* O vacancy with added 2 F near the interface of SiO2 on the polar faces of 4H-SiC, 2.6 Å into the a-SiO2 from interface 1, (0001) Si face of 4H-SiC in contact with SiO2: HSE06 (remark: one site in one model; shallow levels aren't counted) stable charge across the gap of 4H-SiC 0.00 e